* Cd2TeSe in I-42d, element: Te: r2SCAN+rVV10, harmonic one-dimensional root-mean-square displacement of tellurium at 298 K from dispersion-corrected r2SCAN 0.133 angstrom